[PBEsol on HSE06 geometries] bixbyite Y2O3, Ca_Y, charge 0, spin 1/2, on the Y site with 6 O at a mean 2.28 Å, about C1 symmetry, nucleus: Y with 6 O at 2.17 to 2.53 Å, 2.53 Å from the atom with the most spin (remark: a lower, rearranged state exists; the isotropic part lacks core polarization): ⁸⁹Y Fermi contact coupling a_iso = 6.11 MHz, anisotropic ⁸⁹Y hyperfine parameter b (A∥ = a + 2b) = -1.31 MHz